formula; case; theory; TS distance between the two Si atoms that become bonded [Å]; d(H–Si) at the TS (bond formed) [Å]; transition-state interatomic distance of the Si–H bond broken in the reaction [Å]; lower bound on the imaginary frequency of the transition state [1/cm]
otherwise H-covered Si(001)-2×1 with rebonded SB steps; reaction SiHCl3(g) → SiCl3* + H* (dissociative adsorption) at the two atoms of the upper terrace's last dimer (bare Si and bare Si), 4.73 nm² cell; r2SCAN+rVV10; 3.13; 1.73; 1.56; 129